Task: estimate the DFT-PBEsol result for cleavage through a sheet of Cr on Co sites in the (0001) plane of Co (P63/mmc) (4.78 Cr per nm² or 1 per 4 primitive cells of the plane, neutral cell, cut between atomic planes 1.98 Å apart).
Answer: maximum local magnetic moment at a rigid opening of 2.2 Å 2.23 μ_B and maximum local magnetic moment at large rigid separation 2.26 μ_B